Calculated properties

We ran r2SCAN ΔSCF on r2SCAN+rVV10 geometries on a surface Ti atom (bonded to 5 O, and to Br of the adsorbate; 0.5 Å below the adsorbate-free surface's top heavy atom) beside reacted HBr (split into Br (on Ti) and H (on O)) on bare anatase TiO2(101) (coverage 0.86 per nm²) (remark: its lab check passed, but had no case like this; other products may be lower; less sure for a transition metal in a compound) and found that its Ti 2p3/2 core-level shift with respect to the substrate line is -0.10 eV, its initial-state contribution to the Ti 2p3/2 core-level shift relative to the substrate peak is -0.13 eV and its ΔBE_final(Ti 2p3/2) vs. substrate peak is 0.03 eV. When a pair of neutral Ti and Tl atoms in vacuum (lowest electronic state found, classical scattering, repulsive part of the potential, vs. center-of-mass energy) is calculated with scalar-relativistic ωB97M-V (remark: not checked against measurements), the transport cross section at 100 eV is 4.82 Å², the transport cross section at 300 eV is 2.95 Å², the transport cross section at 1000 eV is 1.61 Å² and the transport cross section at 3000 eV is 0.861 Å².